Calculated properties

compound; space group; functional; remark; net magnetic moment μ [μB/atom]
orthorhombic Pt6Cs3Ge4Si2; Fmmm, orthorhombic; r2SCAN meta-GGA; -; 0.00
GaZr4Sn3Te4; P-42m; r2SCAN meta-GGA; -; 0.00
monoclinic CrCaSr2O6; P2_1/c, monoclinic; r²SCAN+U; -; 0.00
orthorhombic AlYC; Cmcm, orthorhombic; r2SCAN meta-GGA; -; 0.00
cubic Al4SbAs3; P-43m, cubic; r²SCANh; -; 0.00
rock-salt GeS; -; r²SCAN+rVV10; -; 0.00
trigonal Ti9CsSb6Te6; P-31m, trigonal; r²SCAN+rVV10; the magnetic order is undecided; 0.09
trigonal In4Hf8N5; P-3m1, trigonal; r2SCAN meta-GGA; -; 0.00
trigonal Al3Ag2C; P-3m1, trigonal; r2SCAN meta-GGA; -; 0.00
tetragonal AlInBa2O5; I4/mmm, tetragonal; HSE06 hybrid DFT; -; 0.00
orthorhombic Na3SF; Pnma, orthorhombic; r2SCAN meta-GGA; -; 0.00
trigonal WSeS; P-3m1, trigonal; r²SCAN+D4; -; 0.00
tetragonal Al2SiTe; I-42d, tetragonal; HSE06+D3; -; 0.00
RbY3(CN2)5; P21/m; r2SCAN meta-GGA; -; 0.00
monoclinic Ir3Ca2Ge5; C2/c, monoclinic; r2SCAN meta-GGA; -; 0.00
tetragonal Ni6TaTe2; I4mm, tetragonal; r2SCAN meta-GGA; -; 0.00
triclinic AgRbTe; P-1, triclinic; r²SCAN+rVV10; -; 0.00
trigonal Si12AsN15; P3, trigonal; HSE06 hybrid DFT; -; 0.00
trigonal Fe21Ge4BAs3; P-3m1, trigonal; r2SCAN meta-GGA; -; 1.93
monoclinic IrAlCl6; C2/c, monoclinic; r²SCAN+rVV10; -; 0.00
triclinic AlNaSiTeSe2S; P1, triclinic; r²SCAN+rVV10; -; 0.00
hexagonal Fe3Mo3GeP2; P-62m, hexagonal; r2SCAN meta-GGA; -; 0.00
trigonal NiMgO3; P-31c, trigonal; r²SCAN+U+rVV10; -; 0.00
trigonal PtCu6Te6; P-31m, trigonal; r²SCAN+rVV10; -; 0.00
triclinic Al17CuBa7Se32; P1, triclinic; r2SCAN meta-GGA; -; 0.00
TlCu3S2; C2/m; r²SCAN+rVV10; -; 0.00
trigonal Ta3TeBr7; P3m1, trigonal; vdW-DF3-opt2; -; 0.00
orthorhombic ZnCs2Te2; Pccm, orthorhombic; r²SCAN+rVV10; -; 0.00
Ca10As2S7; Cmc21; r2SCAN meta-GGA; -; 0.00
Tl2ZrO5; Pnma; r2SCAN meta-GGA; -; 0.00
tetragonal Al5Rh3NiO; I-4m2, tetragonal; r2SCAN meta-GGA; -; 0.00
TaCoSi; Pnma; r2SCAN meta-GGA; -; 0.00